Within DFT-LDA, LiYTe2 (space group R-3m) (remark: without LO-TO splitting) is found to have a maximum zone-center phonon frequency (no LO-TO splitting) of 238 cm⁻¹.

Within DFT (PBE), BeCdSi2P4 (space group I-4) (at 16 GPa) (remark: without LO-TO splitting) is found to have a maximum zone-center phonon frequency (no LO-TO splitting) of 642 cm⁻¹.